Calculated properties

* Sr$_{8}$CuN$_{2}$ (space group C2/m, #12): r²SCAN+rVV10 magnetic moment per atom 0.00 μB/atom
* Cr$_{2}$Rh$_{3}$Ir$_{3}$ (space group Pmmm, #47): r²SCAN + spin-orbit coupling magnetic anisotropy constant K 1.72 MJ/m³
* LaAuGa$_{2}$ (space group Cmcm, #63): r2SCAN meta-GGA principal component of the electric field gradient at the gold site 2.41 ×10²¹ V/m², asymmetry parameter of the electric field gradient at Au 0.71
* TiCr$_{2}$Mn$_{3}$ (space group P4/mmm, #123): r²SCAN + spin-orbit coupling orbital moment μ$_{L}$ of Cr for spins parallel to the c axis -0.015 μ_B, orbital magnetic moment of titanium with spins along the a axis -0.013 μ_B, orbital magnetic moment of chromium with spins along the a axis -0.015 μ_B
* CaY$_{12}$Co$_{6}$ (space group Im$\bar{3}$, #204): r2SCAN meta-GGA electron population outside the atomic regions per formula unit 0.52
* NaLa(CO$_{3}$)$_{2}$ (space group Pmc2$_{1}$, #26), 300 K: r2SCAN meta-GGA κ$_{L}$ 2.0 W/(m K), k$_{L}$ (no isotope scattering) 2.0 W/(m K), lattice thermal conductivity including grain-boundary scattering (100 nm grains) 1.7 W/(m K), lattice thermal diffusivity 0.89 mm²/s, heat-capacity-weighted phonon–phonon linewidth in per cent of frequency 2.9
* Sc$_{2}$ZrIr (space group Pnma, #62), 193Ir Mössbauer spectroscopy: r2SCAN meta-GGA Ir quadrupole splitting 5.33 mm/s, principal component of the electric field gradient at the iridium site 33.2 ×10²¹ V/m², asymmetry parameter of the electric field gradient at Ir 0.51
* Na$_{2}$CuHgBr$_{6}$ (space group P1, #1): r²SCAN+rVV10 shifted to the HSE06 gap threshold energy for direct absorption of 10 per micrometer 2.47 eV
* Ca$_{3}$Ga$_{5}$ (space group Cmcm, #63), mobile electrons: HSE06 + spin-orbit coupling thermoelectric power at 900 K and a carrier density of 1e+20 cm⁻³ 17 μV/K
* Ti$_{2}$MnCoPt$_{2}$Ga$_{2}$ (space group P$\bar{4}$m2, #115): r2SCAN meta-GGA principal component of the electric field gradient at the manganese site -0.10 ×10²¹ V/m²
* Ti$_{4}$TaCo$_{5}$ (space group P4/mmm, #123): r²SCAN + spin-orbit coupling orbital moment μ$_{L}$ of Ta for spins parallel to the c axis -0.061 μ_B, μ$_{orb}$ of Ta (spins ∥ [110]) -0.066 μ_B
* Al0.0625Ga0.9375N/In0.1875Al0.8125N on GaN(10−10): HSE06 + spin-orbit coupling (remark: this method failed a lab check: barrier for holes) E$_{v}$(first layer) - E$_{v}$(second layer) 0.334 eV
* Sr$_{6}$ScAl(BO$_{3}$)$_{6}$ (space group R$\bar{3}$, #148), mobile electrons: HSE06 + spin-orbit coupling (remark: The electrons are so heavy that they may hop rather than move in bands, which the calculation assumes) thermoelectric power at 600 K and a carrier density of 1e+18 cm⁻³ -813 μV/K, thermoelectric power at 600 K and a carrier density of 1e+19 cm⁻³ -614 μV/K, thermoelectric power at 600 K and a carrier density of 1e+20 cm⁻³ -416 μV/K, thermoelectric power at 600 K and a carrier density of 1e+21 cm⁻³ -213 μV/K
* CaCuSb (space group P6$_{3}$/mmc, #194): r²SCAN + spin-orbit coupling (remark: The undoped crystal's own electrons and holes change the coefficient by 10 μV/K or more up to 10¹⁹ per cm³ at 300 K, up to 10²⁰ at 600 K and up to 10²⁰ at 900 K, and the second set's often at heavier doping and lower temperature too. Those values, of which some even have their sign reversed, hang on the overlap, and on giving electrons and holes the same relaxation time. r2SCAN can close a real gap. HSE06 gives these bands a gap of 0.11 eV) intrinsic Seebeck coefficient along the a axis at 900 K 8 μV/K
* tetragonal PbTiO3 (space group P4mm), holes: PBEsol on HSE06 bands + spin-orbit coupling drift mobility at 300 K 70 cm2/V·s, μ$_{w}$ (300 K) 73 cm2/V·s, D(300 K) 1.8 cm²/s, transport relaxation time τ at 300 K 23 fs, acoustic-phonon resistivity share ρ$_{ac}$/ρ to the nearest 5% 25, modeled (S²σ)_max at 300 K 7.3 μW/(cm K²)
* CaMg$_{14}$VO$_{16}$ (space group Pmmm, #47): r2SCAN meta-GGA minimum spin-wave velocity 0.40 km s⁻¹
* HfZrAu (space group I4mm, #107), 197Au Mössbauer spectroscopy: r2SCAN meta-GGA Au quadrupole splitting -2.49 mm/s, principal component of the electric field gradient at the gold site -23.5 ×10²¹ V/m², asymmetry parameter of the electric field gradient at Au 0.00
* amorphous Sb18S36Se27Te19: r2SCAN meta-GGA total dielectric constant (electronic + ionic) 13.400
* Ni$_{3}$Mn$_{2}$V(PO$_{4}$)$_{6}$ (space group P1, #1): r²SCAN+U formation energy relative to the convex hull 118 meV per atom, density ρ 3.56 g/cm³
* Bi(0001) on top of PtSi(111): r²SCAN+rVV10 work of adhesion (capped at twice the metal surface energy) 0.71 J/m2
* orthorhombic FeSe$_{2}$: HSE06 + spin-orbit coupling relaxation-time-normalized electrical conductivity of the undoped crystal at 900 K 0.00044 ×10¹⁸ per Ω m s
* kieserite-type CoSeO4·H2O, at T = 300 K: r²SCAN+U percent of heat-carrying phonon scattering due to four-phonon processes 12, percentage contribution of tunneling to thermal conductivity 9
* AuAlCr$_{4}$S$_{8}$ (space group F$\bar{4}$3m, #216): r²SCAN + spin-orbit coupling orbital moment μ$_{L}$ of Cr for spins parallel to the c axis -0.019 μ_B, orbital magnetic moment of chromium with spins along the a axis -0.018 μ_B
* KSnAs (space group P6$_{3}$mc, #186), p-type transport: HSE06 + spin-orbit coupling thermoelectric power at 300 K and a carrier density of 1e+21 cm⁻³ 16 μV/K